First-principles data

Be$_{3}$Cd$_{3}$SeTe$_{5}$ (No. 156) / GGA-PBEsol (remark: doubtful) / average high-frequency dielectric constant: 8.075 / long-wavelength refractive index n$_{∞}$ averaged over polarisation directions: 2.842
NaAlHf$_{2}$O$_{6}$ (No. 146) / GGA-PBEsol / average high-frequency dielectric constant: 4.103 / long-wavelength refractive index n$_{∞}$ averaged over polarisation directions: 2.026 / refractive index difference n$_{e}$ − n$_{o}$: -0.020